Calculated properties

S-doped Σ11 (113)[1-10] symmetric tilt grain boundary in bcc Mo, one segregated atom for every 0.99 nm² of boundary
functional: RPBE
remark: only its sign in r2SCAN was checked against measurements
Rice-Wang change in work of separation per solute atom, solute at its most stable site on either fracture surface (negative if embrittling): -2.02 eV